Calculated properties

Formula	System	Method	Remark	Result
O vacancy with 2 added H near the a-SiO₂/a-InGaZnO₄ interface (model 2)	1.2 Å into the amorphous InGaZnO4 from interface 1	r2SCAN meta-GGA	one site in one model; the defect moves or rebonds away from this site; a nearby site is lower; a lower structure may be missing; the passivant doesn't stay bonded at the defect; includes a wider rearrangement of the stack; not checked against measurements	binding energy (positive if bound) relative to 2 free H atoms (charge +2 before and after) 5.42 eV
an O vacancy with added 2 H near the interface of amorphous Al2O3 on amorphous InGaZnO4	6.4 Å into the amorphous InGaZnO4 from interface 1	HSE06 hybrid DFT	one site in one model; the defect moves or rebonds away from this site; a lower structure may be missing; the passivant doesn't stay bonded at the defect; its depth differs with its charge; not checked against measurements	binding energy (positive if bound) relative to 2 free H atoms (Fermi level at the VBM of amorphous InGaZnO4) 10.01 eV; binding energy (positive if bound) relative to 2 free H atoms (Fermi level at mid-gap of amorphous InGaZnO4) 7.39 eV
O vacancy with 2 added H atoms near the amorphous HfO₂/amorphous InGa₃Zn₂O₈ interface	0.2 Å into the amorphous HfO2 from interface 1	r2SCAN meta-GGA	one site in one model; includes a wider rearrangement of the stack; a lower structure may be missing; the passivant doesn't stay bonded at the defect; not checked against measurements	binding energy (positive if bound) relative to 2 free H atoms (Fermi level at the VBM of amorphous InGa3Zn2O8) 9.25 eV; binding energy (positive if bound) relative to 2 free H atoms (Fermi level at mid-gap of amorphous InGa3Zn2O8) 7.54 eV; binding energy (positive if bound) relative to 2 free H atoms (Fermi level at the CBM of amorphous InGa3Zn2O8) 5.84 eV
an O vacancy with added 2 H near the interface of amorphous Al2O3 on amorphous InGa3Zn2O8	1.2 Å into the amorphous Al2O3 from interface 1	HSE06 hybrid DFT	one site in one model; a nearby site is lower; a lower state of another sort isn't counted; includes a wider rearrangement of the stack; a lower structure may be missing; not checked against measurements	binding energy (positive if bound) relative to 2 free H atoms (charge +2 before and after) 5.22 eV; binding energy (positive if bound) relative to 2 free H atoms (Fermi level at the CBM of amorphous InGa3Zn2O8) 5.22 eV
O vacancy with 2 added H atoms near the amorphous HfO₂/amorphous InGaZn₄O₇ interface	0.2 Å into the amorphous HfO2 from interface 1	HSE06 hybrid DFT	one site in one model; the defect moves or rebonds away from this site; a lower structure may be missing; a nearby site is lower; a lower state of another sort isn't counted; includes a wider rearrangement of the stack; not checked against measurements	binding energy (positive if bound) relative to 2 free H atoms (charge +2 before and after) 3.87 eV
O vacancy with 2 added H atoms near the amorphous Al₂O₃/amorphous InGaZn₄O₇ interface	0.7 Å into the amorphous Al2O3 from interface 1	HSE06 hybrid DFT	one site in one model; includes a wider rearrangement of the stack; not checked against measurements	binding energy (positive if bound) relative to 2 free H atoms (charge +1 before and after) 2.48 eV; binding energy (positive if bound) relative to 2 free H atoms (charge 0 before and after) 4.67 eV
O vacancy with added 2 H near the interface of amorphous Al2O3 on β-Ga2O3(-201)	1.1 Å into the β-Ga2O3 from interface 1	HSE06 hybrid DFT	one site in one model; the passivant doesn't stay bonded at the defect; includes a wider rearrangement of the stack; not checked against measurements	binding energy (positive if bound) relative to 2 free H atoms (Fermi level at the VBM of β-Ga2O3) 10.97 eV; binding energy (positive if bound) relative to 2 free H atoms (Fermi level at mid-gap of β-Ga2O3) 6.78 eV
O vacancy with 2 added H atoms near the amorphous Al₂O₃/amorphous SiO₂ interface	1.2 Å into the amorphous Al2O3 from interface 1	HISS	one site in one model; the defect moves or rebonds away from this site; not checked against measurements	binding energy (positive if bound) relative to 2 free H atoms (charge +1 before and after) 3.70 eV
In vacancy with 2 added H atoms near the amorphous HfO₂/amorphous In₃GaZn₂O₈ interface	3.2 Å into the amorphous In3GaZn2O8 from interface 1	HSE06 hybrid DFT	one site in one model; includes a wider rearrangement of the stack; not checked against measurements	binding energy (positive if bound) relative to 2 free H atoms (charge 0 before and after) 8.31 eV
an O vacancy with added 2 H near the interface of HfO2 on Si(001)	0.3 Å into the amorphous HfO2 from interface 1, the upper (001) face of Si against HfO2	r2SCAN meta-GGA	one site in one model; not checked against measurements	binding energy (positive if bound) relative to 2 free H atoms (charge +1 before and after) 4.58 eV
O vacancy with added 2 H near the interface of amorphous HfO2 on monolayer WSe2	2.0 Å into the amorphous HfO2 from interface 1	r2SCAN+rVV10	one site in one model; the defect moves or rebonds away from this site; includes a wider rearrangement of the stack; a lower structure may be missing; the passivant doesn't stay bonded at the defect; a nearby site is lower; a lower state of another sort isn't counted; an unsure charge correction; not checked against measurements	binding energy (positive if bound) relative to 2 free H atoms (Fermi level at the VBM of monolayer WSe2) 5.86 eV
an O vacancy with added 2 H near the interface of amorphous HfO2 on amorphous InGaZnO4	2.4 Å into the amorphous InGaZnO4 from interface 1	r2SCAN meta-GGA	one site in one model; includes a wider rearrangement of the stack; a lower structure may be missing; not checked against measurements	binding energy (positive if bound) relative to 2 free H atoms (charge +2 before and after) 5.11 eV